DFT results

Ni2GaBi in Pmc21, (010) surface, 6.0 Å film / SevenNet-l3i5 (machine-learned potential) / γ_surf 0.41 J/m2
Fe2Pt3Ni3 in Pmm2, neutral Fe vacancy defect (v(Fe)) (site 1 of 2), 32-atom cell, from the pure elements / SevenNet-0 (machine-learned potential) / formation energy E_f 1.29 eV